Computed values

hydroxyl-terminated monoclinic HfO2 (-111) (terminal OH: 2.3 nm⁻², bridging OH: 2.3 nm⁻², H2O: 2.3 nm⁻²), F atom (bonded to Hf of the surface; accepting 2 H bonds from O) of reacted HF (split into F (on Hf) and H (on O)), θ = 0.76 nm⁻² by PBEsol ΔSCF on r²SCAN+rVV10 geometries (remark: not checked against measurements; other products may be lower) → F 1s core-level shift (CLS) from the line of F bound to H in gas-phase HF -4.85 eV